DFT results

1. bare, unpassivated (111) Cu2O, surface O atom (bonded to 4 Cu; 2.5 Å below the surface's top heavy atom; one of 4 alike): HSE06 ΔSCF on r2SCAN+rVV10 geometries (remark: its lab check passed, but had no case like this; another termination may be more stable; the surface is metastable, as it has a lower form) core-level O 1s binding energy (from the vacuum level, calibrated to one measured line) 535.51 eV, core-level O 1s binding-energy shift (relative to the substrate's own line) -0.16 eV
2. an extra Cu atom in amorphous Cu50Zr50, relaxed from the largest voids, mean over sites: PBEsol on r2SCAN geometries (remark: not checked against measurements; a learned potential made the glass) solution energy (against bulk Cu) 0.06 eV
3. third transition state in the aqueous cleavage of the Si-O bond of SiF3-OSi(OH)F2 (a cluster model of SiO2) by water, 3 further explicit waters, in pure water, associative path; at this point: Si-O breaks and H transfer: ωB97M-V/SMD//B3LYP-D4 Si-O Wiberg bond order (bond to the leaving group) 0.30, intrinsic atomic orbital charge on the central Si 2.04 e, intrinsic atomic orbital charge on the leaving O -0.90 e
4. OH-terminated amorphous SiO2 (4.1 OH nm⁻²), (cyclopentadienyl)trimethoxohafnium adsorbed on a full inhibitor layer of bis(dimethylamino)dimethylsilane (bound by SiMe2(NMe2)2 + H* → SiC4H12N* + C2H7N; 2.1 per nm²), less one molecule per cell,, 1.45 nm² cell: r2SCAN+rVV10 (remark: not checked against measurements; one patch of a glass that a learned potential made; the reference layer relaxed to a lower form; the slab has a lower form) molecular adsorption energy (negative if bound) -0.89 eV
5. indium phosphide, F dopant on a P site: r2SCAN+rVV10 with HSE06 band edges (remark: a lower state may be missing) highest stable charge 2 e
6. amorphous InGaZnO4 of low density (4.75 g/cm³), O atom (bonded to 1 In, 1 Ga and 1 Zn; to 2 Ga and 1 Zn without the defect; 2.97 Å from the defect) at interstitial H (charge -1; as a hydroxyl; nearest metals Ga at 2.4 Å, Zn at 2.6 Å, In at 2.6 Å, Ga at 3.0 Å and Ga at 3.1 Å): LAK on r2SCAN geometries (remark: such values missed their lab check; a learned potential made the glass; metals trap two of the electrons, and in HSE06 such forms are almost never as stable as charge +1; includes a lasting rearrangement of the glass) quadrupole coupling C_Q of ¹⁷O 3.92 MHz
7. iridium monosilicide [Pnma, orthorhombic], Ir randomly substituted for Si, 12.0 per 100 lattice sites, or 24% of the Si sites: r2SCAN on PBEsol geometries (remark: many defects may have changed form on relaxing; a cell changed shape, which a film might not allow) density of states at the Fermi level 0.51 states/(eV atom)
8. loss of a C atom from CNH2* to the Al-terminated Al3Ta(110) surface, leaving NH2* + C*: optB88-vdW//rev-vdW-DF2 (remark: the same calculation in rev-vdW-DF2 missed its lab check) activation barrier from the adsorbed reactant 0.71 eV